r2SCAN+rVV10 gives tetragonal Pb15MoS16 in I4/mmm, #139 (remark: the magnetic order is undecided) a magnetization M of 0.12 μB/atom. r2SCAN+rVV10 predicts that tetragonal Ag12Te in P4/nmm, #129 has a magnetization M of 0.00 μB/atom. r2SCAN+rVV10 predicts that CuAu-ordered GaAlAs2 in P-4m2 has a magnetization M of 0.00 μB/atom. DFT-r2SCAN gives Ba7Mg2Au10 in Immm a magnetization M of 0.00 μB/atom. r2SCAN+rVV10 gives triclinic Nb4KrF22 in P-1, #2 a magnetization M of 0.00 μB/atom. DFT-r2SCAN gives cubic IrPt6Ge in Fm-3m, #225 a magnetization M of 0.00 μB/atom. r2SCAN+rVV10 gives Hg4CdTe5 in P21 a magnetization M of 0.00 μB/atom. DFT-r2SCAN gives monoclinic B3AsO6 in Cc, #9 a magnetization M of 0.00 μB/atom.